| Formula | Symmetry | Case | Functional | Result | experimental value |
|---|---|---|---|---|---|
| orthorhombic Zr3Sr4O10 | Pbca | - | r2SCAN meta-GGA | calculated density 5.27 g/cm3; E_hull (compound itself excluded from the hull) 5 meV/atom; cohesive energy 6.61 eV atom⁻¹ | - |
| Sc2Ni3Ge5 | Ibam | no spin | r2SCAN meta-GGA | calculated density 6.80 g/cm3; cohesive energy 4.64 eV atom⁻¹; DOS(E_F) 0.264 per eV per atom | - |
| hexagonal LiNbO2 (lithium niobite) | P6_3/mmc | - | r2SCAN meta-GGA | calculated density 5.75 g/cm3; E_hull (compound itself excluded from the hull) -116 meV/atom; cohesive energy 6.03 eV atom⁻¹ | - |
| orthorhombic In3GeO6 | Cmc2_1 | - | r2SCAN meta-GGA | calculated density 6.58 g/cm3; E_hull (compound itself excluded from the hull) 131 meV/atom; cohesive energy 4.48 eV atom⁻¹; DOS(E_F) 0.10 per eV per atom | - |
| trigonal Sb4AsTe7 | P-3m1 | - | r2SCAN+rVV10 | calculated density 6.40 g/cm3; E_hull (compound itself excluded from the hull) 52 meV/atom; cohesive energy 2.71 eV atom⁻¹; DOS(E_F) 0.41 per eV per atom | - |
| cubic AuPt7 | Fm-3m | - | r2SCAN meta-GGA | calculated density 20.89 g/cm3; E_hull (compound itself excluded from the hull) 32 meV/atom; cohesive energy 5.37 eV atom⁻¹; DOS(E_F) 1.45 per eV per atom | - |
| monoclinic Ti2HfC2 | C2/c | - | r2SCAN meta-GGA | calculated density 7.61 g/cm3; E_hull (compound itself excluded from the hull) 81 meV/atom; cohesive energy 7.02 eV atom⁻¹; DOS(E_F) 0.48 per eV per atom | - |
| monoclinic Ru11PdO48 | C2 | - | r2SCAN+rVV10 | calculated density 3.84 g/cm3; E_hull (compound itself excluded from the hull) 188 meV/atom; cohesive energy 4.13 eV atom⁻¹ | - |
| monoclinic Sc31AsO64 | Cm | - | r2SCAN meta-GGA | calculated density 4.07 g/cm3; E_hull (compound itself excluded from the hull) 114 meV/atom; cohesive energy 6.28 eV atom⁻¹ | - |
| C15 Ni2La | - | - | r2SCAN meta-GGA | calculated density 8.71 g/cm3; E_hull (compound itself excluded from the hull) 25 meV/atom; cohesive energy 4.65 eV atom⁻¹; DOS(E_F) 0.50 per eV per atom | - |
| Cu2InSe3 | Cc | - | r2SCAN+rVV10 | calculated density 5.85 g/cm3; E_hull (compound itself excluded from the hull) -6 meV/atom; cohesive energy 3.60 eV atom⁻¹; DOS(E_F) 0.46 per eV per atom | - |
| Zr2Ag | I4/mmm | - | r2SCAN meta-GGA | calculated density 7.54 g/cm3; E_hull (compound itself excluded from the hull) -16 meV/atom; cohesive energy 4.85 eV atom⁻¹; DOS(E_F) 0.53 per eV per atom | - |
| rhombohedral MgBa2C6O6N6 | R-3 | - | r2SCAN meta-GGA | calculated density 3.83 g/cm3; E_hull (compound itself excluded from the hull) 3 meV/atom; cohesive energy 5.94 eV atom⁻¹ | - |
| orthorhombic CuPtC4N4 | Cmcm | - | r2SCAN+rVV10 | calculated density 3.68 g/cm3; E_hull (compound itself excluded from the hull) 383 meV/atom; cohesive energy 5.70 eV atom⁻¹ | - |
| ceria (CeO2) | - | - | r2SCAN meta-GGA | calculated density 7.11 g/cm3; E_hull (compound itself excluded from the hull) -129 meV/atom; cohesive energy 6.94 eV atom⁻¹ | density = 7.2 g/cm³ (theoretical density) |
| tetragonal RhTa | P4/mmm | - | r2SCAN meta-GGA | calculated density 15.11 g/cm3; E_hull (compound itself excluded from the hull) 23 meV/atom; cohesive energy 7.16 eV atom⁻¹; DOS(E_F) 0.71 per eV per atom | - |
| cubic Ba6GeO8 | Fm-3m | - | r2SCAN meta-GGA | calculated density 5.62 g/cm3; E_hull (compound itself excluded from the hull) 239 meV/atom; cohesive energy 5.10 eV atom⁻¹ | - |
| hexagonal Pt5Ac3 | P-62m | - | r2SCAN meta-GGA | calculated density 14.20 g/cm3; E_hull (compound itself excluded from the hull) 9 meV/atom; cohesive energy 6.03 eV atom⁻¹; DOS(E_F) 0.39 per eV per atom | - |
| monoclinic In2CoLa6 | C2/m | - | r2SCAN meta-GGA | calculated density 6.51 g/cm3; E_hull (compound itself excluded from the hull) 15 meV/atom; cohesive energy 4.04 eV atom⁻¹; DOS(E_F) 0.92 per eV per atom | - |
| orthorhombic GaBaF5 | P2_12_12_1 | - | r2SCAN+rVV10 | calculated density 5.29 g/cm3; E_hull (compound itself excluded from the hull) -86 meV/atom; cohesive energy 4.96 eV atom⁻¹ | - |
| monoclinic YNaI4 | P2/m | - | r2SCAN meta-GGA | calculated density 4.10 g/cm3; E_hull (compound itself excluded from the hull) 15 meV/atom; cohesive energy 3.28 eV atom⁻¹ | - |
| La7Y24SnO48 | R-3 | - | HSE06 hybrid DFT | calculated density 5.33 g/cm3; E_hull (compound itself excluded from the hull) 48 meV/atom | - |
| monoclinic LiPbI3 (lithium lead iodide) | P2_1/m | - | r2SCAN+rVV10 | calculated density 5.10 g/cm3; E_hull (compound itself excluded from the hull) 19 meV/atom; cohesive energy 2.76 eV atom⁻¹ | - |
| SrLaAuS3 | Cmcm | - | r2SCAN+rVV10 | calculated density 5.93 g/cm3; E_hull (compound itself excluded from the hull) 88 meV/atom; cohesive energy 5.04 eV atom⁻¹ | - |
| hexagonal Tb10Si3Sb3 | P-62m | - | r2SCAN+rVV10 | calculated density 8.14 g/cm3; E_hull (compound itself excluded from the hull) 28 meV/atom; DOS(E_F) 0.64 per eV per atom | - |
| triclinic CuZr3P8O28 | P1 | - | r2SCAN meta-GGA | calculated density 3.05 g/cm3; E_hull (compound itself excluded from the hull) 81 meV/atom; cohesive energy 5.70 eV atom⁻¹ | - |
| orthorhombic PbCN2 (lead cyanamide) | Pnma | - | r2SCAN+rVV10 | calculated density 6.61 g/cm3; E_hull (compound itself excluded from the hull) 53 meV/atom; cohesive energy 5.07 eV atom⁻¹ | density = 6.6 g/cm³ (293 K) |
| tetragonal ZnNi6Mn | P4/mmm | - | r2SCAN meta-GGA | calculated density 8.87 g/cm3; E_hull (compound itself excluded from the hull) 14 meV/atom; cohesive energy 4.23 eV atom⁻¹; DOS(E_F) 0.58 per eV per atom | - |
| B2 CdSr | - | no spin | r2SCAN meta-GGA | calculated density 5.03 g/cm3; cohesive energy 1.77 eV atom⁻¹; DOS(E_F) 0.688 per eV per atom | - |
| tetragonal TiTe4 | P4/mcc | - | r2SCAN meta-GGA | calculated density 6.14 g/cm3; E_hull (compound itself excluded from the hull) 33 meV/atom; cohesive energy 3.22 eV atom⁻¹; DOS(E_F) 0.28 per eV per atom | - |
| trigonal Ta2N (ditantalum nitride) | P-31m | - | r2SCAN meta-GGA | calculated density 15.67 g/cm3; E_hull (compound itself excluded from the hull) -108 meV/atom; cohesive energy 7.94 eV atom⁻¹; DOS(E_F) 0.29 per eV per atom | Ta2N (P63/mmc): cohesive energy = 7.98 eV per atom (atomization enthalpy at 298 K, thermochemical cycle); Ta2N (hexagonal): density = 15.8 g/cm³ |
| monoclinic MgNa4Si2Se6 | C2 | - | r2SCAN meta-GGA | calculated density 3.52 g/cm3; E_hull (compound itself excluded from the hull) -14 meV/atom; cohesive energy 3.49 eV atom⁻¹ | density = 3.506 g/cm³ (monoclinic, from X-ray cell) |